Task: estimate the r2SCAN result for HfSnSO3 (space group Cm).
Answer: density 7.253 g/cm³, mean distance to the nearest neighbour 2.117 Å, lattice constant a 7.920 Å, lattice constant b 6.713 Å, lattice constant c 6.502 Å and β of the conventional cell 91.83 °

Q: What does PBE+D3(BJ) give for a sheet of HfSnSe4 (space group P2/m) (3 layers)?
A: The density of states within about 0.2 eV of the Fermi level is 0.229 states/eV per atom.